Q: What does HSE06 give for orthorhombic BaMo2O4 in Imma, no. 74?
A: The net magnetic moment μ is 0.0 μB/atom.

Q: What does MACE-MPA-0 (machine-learned potential) give for Sr2CdO2Br2 in C2/m?
A: The Hill-averaged shear modulus GH is 16.79 GPa, the Hill Young's modulus EH is 44.01 GPa, the isotropic Poisson ratio (VRH) is 0.310, the longitudinal sound speed in the polycrystalline material is 3.599 km/s, the speed of sound (shear waves, polycrystal) is 1.887 km/s and the Debye characteristic temperature from elastic data is 217.5 K.

Task: estimate the HSE06 result for tetragonal CaPdAlSi2 in I-4m2, no. 119 (+3.6% (100) biaxial strain, out-of-plane dimension fixed).
Answer: lowest zone-centre optic mode frequency (negative when imaginary) 57.95 cm-1

Task: estimate the PBEsol result for orthorhombic Cr2FeAl in Pmmm, no. 47 (biaxial ε∥ = -1.2%, (001) plane) (remark: doubtful).
Answer: lowest zone-centre optic mode frequency (negative when imaginary) 122.2 cm-1

Q: What does HSE06 give for Mg2ZnPb3Se3Te3 in P31m (remark: without LO-TO splitting)?
A: The highest phonon wavenumber at q = 0 (without LO–TO splitting) is 242 cm-1.

Task: estimate the PBEsol result for rhombohedral SrMg2As2O8 in R-3, no. 148.
Answer: hole effective mass (harmonic mean over directions) 2.882 m_0, Hill-averaged shear modulus GH 43.93 GPa, Hill Young's modulus EH 108.3 GPa, elastic stiffness constant C11 182.6 GPa and elastic stiffness constant C12 69.52 GPa

Task: estimate the LDA result for PdNb2S4Se2 in C2/m (remark: doubtful: it includes the strain energy of another functional's geometry).
Answer: heat of formation -0.9 eV atom⁻¹

Task: estimate the r2SCAN result for cubic Sn3TaC in Pm-3m, no. 221.
Answer: DOS near EF (about ±0.2 eV) 0.725 states/eV per atom